Formula	Symmetry	Method	Volume [Å³/atom]
rhombohedral La<sub>6</sub>FeRuBi<sub>2</sub>	R3m	r2SCAN meta-GGA	30.8
triclinic Sn<sub>3</sub>STe<sub>4</sub>Se	P1	rVV10	30.2
monoclinic AuAsTe	Cm	optB88-vdW	26.1
tetragonal MgCd<sub>2</sub>WN<sub>4</sub>	I-42m	SOGGA	14.3